Calculated properties

Formula & Symmetry & System & Functional & Remark & Result \\
\hline
MgTe & R-3m & -2% uniaxial strain along [11-20] & HSE06+D3 & - & lowest q = 0 optical phonon frequency ν$_{opt}$ (minus sign if imaginary) 61.25 cm^-1 \\
Ti$_{4}$TaV$_{3}$C$_{4}$ & #160 & - & PBEsol & - & lowest q = 0 optical phonon frequency ν$_{opt}$ (minus sign if imaginary) 156.8 cm^-1 \\
SnPbGe$_{2}$Si$_{8}$ & #1 & under biaxial strain of +2.4% in the (010) plane, other dimensions fixed & PET-OMat-S (machine-learned potential) & - & lowest q = 0 optical phonon frequency ν$_{opt}$ (minus sign if imaginary) 58.92 cm^-1 \\
monoclinic tungsten diphosphide & - & +3% [100] uniaxial strain, lateral dimensions fixed & PBEsol & - & lowest q = 0 optical phonon frequency ν$_{opt}$ (minus sign if imaginary) 126.5 cm^-1 \\
Ga3PAs2 & P63mc & - & PBEsol & - & lowest q = 0 optical phonon frequency ν$_{opt}$ (minus sign if imaginary) 39.22 cm^-1; average κ$_{L}$ at room temperature 28.83 W/(m·K); κ$_{ph}$(300 K) perpendicular to the c axis 32.15 W/(m·K); c-axis lattice thermal conductivity at room temperature 22.18 W/(m·K); lattice thermal conductivity (κ$_{xx}$ + κ$_{yy}$ + κ$_{zz}$)/3 at room temperature with one isotope per element 29.43 W/(m·K) \\
BaSrHf3S8 & Cm & - & MACE-MPA-0 (machine-learned potential) & - & lowest q = 0 optical phonon frequency ν$_{opt}$ (minus sign if imaginary) 52.26 cm^-1 \\
SrZn$_{3}$In & #107 & - & r2SCAN & - & lowest q = 0 optical phonon frequency ν$_{opt}$ (minus sign if imaginary) 40.09 cm^-1 \\
MgSc$_{2}$SiO$_{6}$ & #146 & - & SevenNet-0 (machine-learned potential) & - & lowest q = 0 optical phonon frequency ν$_{opt}$ (minus sign if imaginary) 207.4 cm^-1 \\
mercury monoxide & #154 & - & rev-vdW-DF2 & - & lowest q = 0 optical phonon frequency ν$_{opt}$ (minus sign if imaginary) 38.69 cm^-1; κ$_{ph}$(300 K) perpendicular to the c axis 1.212 W/(m·K) \\
Nb$_{2}$Pt & #140 & under 12 GPa & AM05 & - & lowest q = 0 optical phonon frequency ν$_{opt}$ (minus sign if imaginary) 87.39 cm^-1 \\
CsGeSbCl6 & P312 & - & PBEsol & - & lowest q = 0 optical phonon frequency ν$_{opt}$ (minus sign if imaginary) -77.79 cm^-1; mean electronic dielectric constant ε$_{∞}$ 3.386; zero-frequency electronic refractive index (directional average) 1.840; optical birefringence (extraordinary minus ordinary) -0.242 \\
tellurobismuthite (dibismuth tritelluride) & - & - & rVV10 & - & lowest q = 0 optical phonon frequency ν$_{opt}$ (minus sign if imaginary) 38.02 cm^-1 \\
alpha-N & Pa-3 & at 3 GPa & r2SCAN+D3(BJ) & doubtful: the result may have an error that comes from the set-up or the analysis & lowest q = 0 optical phonon frequency ν$_{opt}$ (minus sign if imaginary) 51.87 cm^-1 \\
Sn$_{3}$Ge$_{4}$C & #156 & under 1.5 GPa & SevenNet-0 (machine-learned potential) & doubtful: it relaxed to a cell whose proportions differ from the given one's by over 8% & lowest q = 0 optical phonon frequency ν$_{opt}$ (minus sign if imaginary) 11.01 cm^-1 \\
In$_{3}$GaP$_{3}$As & #8 & - & PBEsol & - & lowest q = 0 optical phonon frequency ν$_{opt}$ (minus sign if imaginary) 46.91 cm^-1 \\
Au$_{4}$AgSn$_{3}$ & #25 & +2% [001] uniaxial strain, lateral dimensions fixed & PBEsol & - & lowest q = 0 optical phonon frequency ν$_{opt}$ (minus sign if imaginary) 25.82 cm^-1 \\